Simulation summary

CuP in No. 63, on the lattice of RuP by rev-vdW-DF2 → density of states N(E) averaged over approximately EF ± 0.2 eV 0.403 states/eV per atom
IrRh in No. 166 by SCAN → density of states N(E) averaged over approximately EF ± 0.2 eV 1.014 states/eV per atom, average Fermi velocity 6.629 10⁵ m/s
Zr2Ru3GeSi3 in No. 38 by DFT (PBEsol) → density of states N(E) averaged over approximately EF ± 0.2 eV 0.456 states/eV per atom, G_Hill 62.51 GPa, Hill-averaged Young's modulus 168.5 GPa, Poisson's ratio (Hill) 0.348, polycrystalline P-wave velocity 5.863 km/s, isotropic aggregate VS 2.833 km/s
HgSbP in No. 8, +0.8% uniaxial strain along [010] by HSE06+D3(BJ) → density of states N(E) averaged over approximately EF ± 0.2 eV 0.060 states/eV per atom
Mg2WAu3 in No. 123 by HSE06 hybrid DFT → density of states N(E) averaged over approximately EF ± 0.2 eV 0.343 states/eV per atom
ordered Sn0.5Ge0.5 in No. 156 by r2SCAN-L → density of states N(E) averaged over approximately EF ± 0.2 eV 0.135 states/eV per atom
MgAgCuIn in No. 216 by OFR2 → density of states N(E) averaged over approximately EF ± 0.2 eV 0.205 states/eV per atom, average Fermi velocity 13.63 10⁵ m/s
FeAl2Si in P63/mmc by rMS-RPBEl → density of states N(E) averaged over approximately EF ± 0.2 eV 0.351 states/eV per atom